* the aqueous conversion of [Au(C2O4)(H2O)]⁻ (linear, singlet, ligand bound by 1 carboxyl O) to [Au(C2HO4)(OH)]⁻ (linear, singlet, ligand bound by 1 carboxyl O, protonated at carboxyl O), balanced by liquid water; ligand, in any protonation state: oxalate: r2SCAN-D4/SMD//B3LYP-D4 with no outer waters (remark: not checked against measurements) standard Gibbs energy change at 25 °C -3.0 kJ/mol
* bare Rh(111), reacted EtSH (split into C2H5S (on Rh) and H (on Rh)), coverage 1.01 per nm²: r2SCAN on r2SCAN+rVV10 geometries (remark: other products may be lower) work function with the adsorbate 4.19 eV
* reactant complex (RC) for the insertion reaction AlF3 + SiCl2 → Al(SiCl2F)F2 in the gas phase, in the singlet electronic state: r2SCAN-D4//ωB97X-D3(BJ) (remark: not checked against measurements) enthalpy at 298 K relative to the separated reactants -121.3 kJ/mol
* EI fragmentation NbO(OH)2 + e⁻ → [OH]⁺ + NbO(OH) + 2e⁻ (gas phase): r2SCAN-D4//ωB97X-D3(BJ) (remark: not checked against measurements) thermochemical threshold energy at 0 K 18.26 eV
* HNMe2 adsorbed on bare α-quartz SiO2(0001), closed by siloxane bridges, molecular adsorption, coverage 0.70 nm⁻²: ωB97M-V//r2SCAN+rVV10 (remark: not checked against measurements) adsorption energy (negative if bound) -0.33 eV
* NiCl2 (10-14), reaction Ni* + 2 Cl* + 2 iPrOH(g) → Ni vacancy + Ni(OiPr)2(g) + 2 HCl(g) at a top Ni atom (originally bonded to 5 Cl), 1.44 nm² slab cell: HSE06-D3(BJ)//r2SCAN+rVV10 (remark: r2SCAN+rVV10 missed its lab check on which materials etch) overall reaction energy per atom removed 4.79 eV
* gas-phase bond fission of SbOF2 yielding SbF2 + O: PBE0-D3(BJ)//ωB97X-D3(BJ) (remark: not checked against measurements) bond dissociation energy at 0 K 3.14 eV
* amorphous multicomponent oxide with In, Ga and Zn cations in a mole ratio of 5:1:3, In atom (bonded to 6 O; 3.72 Å from the defect) at an O vacancy holding two H (charge 0; as two H on metals; the missing O was bonded to 3 In and 1 Zn; nearest metals In at 1.9 Å, In at 2.5 Å, In at 2.5 Å, Zn at 2.6 Å and In at 3.6 Å): LAK on r2SCAN geometries (remark: such values missed their lab check, which had only other elements; a learned potential made the glass) quadrupole coupling C_Q of ¹¹⁵In -58 MHz